Calculated properties

Ag2MgNpS4 (No. 10) by r2SCAN meta-GGA -> magnetic moment 0.0 μ_B/atom
LiSrPuBr6 (P-31c) by r2SCAN+rVV10 -> magnetic moment 0.6 μ_B/atom
GdLuHg2 (No. 123) by r2SCAN meta-GGA -> magnetic moment 0.0 μ_B/atom
Mg3VRh4 (No. 123) by r2SCAN meta-GGA -> magnetic moment 0.0 μ_B/atom
Ti2Fe5AlB2 (No. 127) by r2SCAN meta-GGA -> magnetic moment 0.5 μ_B/atom
KCeP2S6 (No. 14) by r2SCAN meta-GGA -> magnetic moment 0.1 μ_B/atom
TiMnFeAl (No. 216) by r2SCAN meta-GGA -> magnetic moment 1.0 μ_B/atom
Sr3ZrV2O9 (No. 5) by r2SCAN+U -> magnetic moment 0.0 μ_B/atom
La4Ag2ZnAl (No. 166) by r2SCAN meta-GGA -> magnetic moment 0.1 μ_B/atom
RbLiOs2O8 (No. 12) by r2SCAN meta-GGA -> magnetic moment 0.0 μ_B/atom
Mo2Pd9Zn (No. 123) by r2SCAN meta-GGA -> magnetic moment 0.0 μ_B/atom
BaNi(CO3)2 (No. 148) by r2SCAN+U -> magnetic moment 0.0 μ_B/atom